DFT results

With LAK with a full core hole on r²SCAN geometries, we obtain for an O atom (neighbours Zn at 1.94 Å (which has 3 O), Ga at 1.94 Å (4 O), Ga at 1.97 Å (4 O), Zn at 2.37 Å (4 O); 2.0 Å from the defect) at an O vacancy (charge +2; the missing O was bonded to 2 Ga and 1 Zn; nearest metals Ga at 1.6 Å, Ga at 2.0 Å, Zn at 2.4 Å, Ga at 3.3 Å and Zn at 3.3 Å) in amorphous In-Ga-Zn-O (In:Ga:Zn = 1:3:6) (broadening = 1 eV, energy calibrated to expt. ZnO peak) (remark: not checked against measurements; a learned potential made the glass; includes a lasting rearrangement of the glass) a peak cross-section of the O K-edge absorption (1st of 3 peaks) of 1.16 Mb, a peak cross-section of the O K-edge absorption (2nd of 3 peaks) of 0.92 Mb and a peak cross-section of the O K-edge absorption (3rd of 3 peaks) of 0.30 Mb.